First-principles data

formula	system	functional	remark	⁶⁷Zn C_Q [MHz]	electric-field-gradient (EFG) asymmetry η
amorphous InGaZnO4 of low density (5.24 g/cm³)	Zn atom (bonded to 4 O at 1.91 to 2.22 Å), defect-free, quenched sample 6	r2SCAN meta-GGA	such values missed their lab check; a learned potential made the glass	26.5	0.44